amorphous InGaZnO4 of low density (4.75 g/cm³), In atom (bonded to 4 O; to 5 O without the defect; 3.41 Å from the defect) at an O vacancy holding two H (charge +2; as one H on metal and a hydroxyl; the missing O was bonded to 2 In, 1 Ga and 1 Zn; nearest metals Zn at 2.0 Å, Ga at 2.1 Å, In at 2.6 Å, In at 2.7 Å and Ga at 3.3 Å)
functional: HSE06 on r2SCAN geometries
remark: such values missed their lab check, which had only other elements; a learned potential made the glass
C_Q(¹¹⁵In): -253 MHz

lone strontium (Sr) atom on free-standing monolayer h-BN with a six-atom vacancy cluster forming one ring
functional: rev-vdW-DF2 on r2SCAN+rVV10 geometries
remark: the same calculation in r2SCAN+rVV10 missed its lab check
binding strength at the deepest site, measured from the isolated atom (positive if bound): 5.65 eV
ΔE at the most stable site, relative to an adatom on the defect-free sheet: -5.43 eV

gas-phase reaction [Ba(NEtMe)2]2 → 2 Ba(NEtMe)2
functional: ωB97M(2)//PBE0-D3(BJ)
remark: not checked against measurements
ΔH_diss at 298 K: 218.5 kJ mol⁻¹

amorphous In-Ga-Zn-O (In:Ga:Zn = 2:1:1), In atom (neighbours O at 2.08, 2.15, 2.21, 2.21, 2.23 and 2.37 Å; nearest metal In at 3.04 Å; 2.6 Å from the defect) at interstitial H (charge +1; as a hydroxyl; nearest metals Ga at 2.5 Å, In at 2.6 Å, In at 2.6 Å, Zn at 2.8 Å and In at 2.9 Å)
functional: r²SCAN
remark: such values missed their lab check, which had only other elements; a learned potential made the glass
C_Q(¹¹⁵In): -206 MHz
quadrupolar asymmetry parameter η_Q: 0.54

a-In-Ga-O (In:Ga = 1:1) containing an H_i defect, charge -1, H coordinated by 2 In (1.89 Å, 1.96 Å), nearest-neighbour O of H at 2.55 Å
functional: r²SCAN
remark: a learned potential made the glass; this method's wavenumbers just missed their lab check
top harmonic frequency among the H vibrations: 1475 cm-1
Bader charge of H: -0.47 e

Zn-Zr co-doped wurtzite GaN with 8.33% Zn and 8.33% Zr on the cation sites, (0001) film, ε_xx = ε_yy = -2%, single SQS cell (Ga₄₀Zn₄Zr₄N₄₈)
functional: r2SCAN+rVV10
remark: not checked against measurements
a-axis length: 3.159 Å
lattice parameter c: 5.261 Å

gas-phase reaction Ti(CH2tBu)(NMe2)3 → Ti(NMe2)3 + CH2tBu
functional: a collision-limit estimate on CCSD(T)//PBE0-D3(BJ)
remark: not checked against measurements
maximum possible log10 k∞ at 200 °C, k∞ in s⁻¹: -9.6
maximum possible log10 k∞ at 300 °C, k∞ in s⁻¹: -4.3
maximum possible log10 k∞ at 400 °C, k∞ in s⁻¹: -0.6

borophosphosilicate glass with three B and two P to 14 Si (modelled as Si28B6P4O75), reaction B-O + H2O → B-OH + H-O of one molecule with one B-O bond, at one 1.36 Å bond picked for a low transition state, with the attacked B bonded to 3 O, and the leaving O to 1 B and 1 Si at an angle of 160° to the bond, with the molecule beside it, before it reacts
functional: r2SCAN+rVV10
remark: the glass is a bond-switching model
atoms-in-molecules (AIM) charge on the B undergoing attack: 2.46 e
q_Bader(leaving O): -1.64 e
Bader effective charge of the O atom originating from the molecule: -1.35 e
Bader effective charge of the H atom that undergoes transfer: 0.65 e

fluorinated MgO(111), with 13.1 bridging F per nm², recoil ejection of MgF from the surface, kick along the outward normal to the group MgF as a whole with ligands that it shared with its neighbours, which has 3 Mg-O, 2 Mg-F and 2 F-Mg bonds to the surface and whose Mg lies 0.96 Å below the highest atom, 0.91 nm² cell at 0 K
functional: RPBE on r2SCAN geometries
remark: not checked against measurements
energy cost of removing a neutral MgF group with both fragment and surface held rigid: 9.05 eV

a regular Si-Si bond near the interface of SiO2 on Si(110) (model 2), 1.9 Å into the Si from interface 2, at a site bonded to 1 O + 3 Si
functional: r²SCAN
remark: one site in one model; shallow levels aren't counted
defect charge stable across the Si bandgap: 0.00 e

second transition state in the aqueous cleavage of the Si-O bond of Si(OH)2-O in the ring Si(OH)2O(Si(OH)2O)2 (a cluster model of strained SiO2) by HF with H3O⁺, 3 further explicit waters, etchant at 1 mol/L, its parts already together, associative path; at this point: H transfer
functional: B3LYP-D4/C-PCM
distance between the central Si and the leaving O: 1.873 Å
imaginary frequency magnitude: 499 cm-1

clean (110) face of GaAs, neutral Sb atom on As's site, surface supercell of 1.35 nm²
functional: HSE06-D3(BJ)//r2SCAN+rVV10
remark: r2SCAN+rVV10 missed its lab check
ΔE_seg(L6→L1, the top layer), negative for favourable segregation: -0.32 eV
ΔE_seg(L6→L2), negative for favourable segregation: -0.04 eV
ΔE_seg(L6→L3), negative for favourable segregation: -0.07 eV
segregation energy from layer 6 to layer 4, negative if favorable: -0.02 eV

a-Ga-Zn-O (Ga:Zn = 2:1) containing an H_i defect, average of all samples
functional: r²SCAN
remark: a learned potential made the glass; not checked against measurements; the RPA puts such levels lower in energy
+1/-1 charge-state transition level measured downward from the CBM (each charge at its preferred site, non-hydride configurations excluded at -1): -0.41 eV
defect level +1/-1 below E_C (positive = below the CBM), with each charge state at its minimum-energy site: -0.30 eV

Cl on the Mo site at the (103)[010] symmetric tilt grain boundary in C11b MoSi₂, one solute per 0.99 nm² of GB, occupying the Mo site that is most compressed
functional: r²SCAN
remark: not checked against measurements
E_seg vs. substitutional solute in bulk MoSi₂ (E_seg < 0: segregation favored): -0.21 eV

(0001) surface of wurtzite CoO bearing 5.7 bridging OH groups per square nanometre, representing cobalt native oxide, reaction MoCl5 → MoCl4* + Cl*, A = 1.40 nm², P = 10 Pa
functional: transition-state theory on rev-vdW-DF2//r2SCAN+rVV10
remark: this method missed its lab check on sticking probabilities; a higher saddle may lie on the way; a lower path may exist; includes a rearrangement of the surface; other bonds change too; this method nearly closes the oxide's gap
Arrhenius activation energy at 250 °C, relative to the adsorbed state: 0.34 eV
lg(k/s⁻¹) for the reaction starting from the adsorbed state, 250 °C: 9.5
log10 of the forward rate per site in s⁻¹ at 250 °C, ignoring the reverse reaction: 4.1

polar orthorhombic (Pca21) ZrO2 with Al on 3.12% of the cation sites and Ta on 3.12% of the cation sites, stress-free, one quasi-random Zr30AlTaO64 cell
functional: r²SCAN
remark: not checked against measurements
a-axis length: 5.287 Å
cell parameter b: 5.054 Å
lattice parameter c: 5.083 Å